DFT results

Q: What does DFT-r2SCAN give for RaPaO₂N (space group P4/mmm)?
A: The conduction-band effective mass is 5.90 m_e.

Task: estimate the DFT-r2SCAN result for Mg3HgO4 (space group Cmmm).
Answer: conduction-band effective mass 0.27 m_e

Q: What does DFT-r2SCAN give for SrHf₁₅O₃₁ (space group P1)?
A: The conduction-band effective mass is 3.70 m_e.

Q: What does r²SCAN+U give for LiMn₂P₃O₁₀ (space group P2₁/m)?
A: The conduction-band effective mass is 0.52 m_e.

Task: estimate the DFT-r2SCAN result for Ag2GeO3 (space group Cmc21).
Answer: conduction-band effective mass 0.35 m_e

Q: What does DFT-r2SCAN give for CaInNbO₅ (space group C2/c)?
A: The conduction-band effective mass is 0.63 m_e.

Task: estimate the r²SCAN+rVV10 result for Rb2BiPuSe4 (space group P2/m).
Answer: conduction-band effective mass 8.60 m_e

Task: estimate the DFT-r2SCAN result for Cu₂HfTe₂Se (space group C2/m).
Answer: conduction-band effective mass 0.49 m_e

Q: What does DFT-r2SCAN give for CsRbTiO3 (space group C2/c)?
A: The conduction-band effective mass is 15.00 m_e.

Q: What does DFT-r2SCAN give for Ca₃CrN₄ (space group Pnma)?
A: The conduction-band effective mass is 1.90 m_e.

Task: estimate the DFT-r2SCAN result for LuVO₄ (lutetium vanadate) (space group Cmcm).
Answer: conduction-band effective mass 1.40 m_e

Q: What does DFT-r2SCAN give for Na2ZnTi3O8 (space group R3m)?
A: The conduction-band effective mass is 2.10 m_e.